First-principles data

Within r2SCAN, an O atom (bonded to 2 In and 1 Zn; 3.75 Å from the defect) at interstitial H (charge -1; as a hydroxyl; nearest metals In at 2.5 Å, Ga at 2.5 Å, Ga at 2.6 Å, Zn at 2.6 Å and In at 3.1 Å) in low-density a-InGaZnO4 model with ρ = 5.53 g·cm⁻³ (remark: such values missed their lab check; a learned potential made the glass; metals trap two of the electrons, and in HSE06 such forms are almost never as stable as charge +1; includes a lasting rearrangement of the glass) is found to have a NQCC C_Q for ¹⁷O of 5.13 MHz and an electric-field-gradient (EFG) asymmetry η of 0.30. Within G0W0@r²SCAN + r²SCAN relaxation energies, a P_O center in α-quartz SiO2 (No. 154) (remark: an unsure finite-size correction; a charge may not be stable; the host's gap may be too narrow; not converged with the cell's size; not checked against measurements) is found to have a (2+/+) thermodynamic transition level above the valence band edge of 2.81 eV.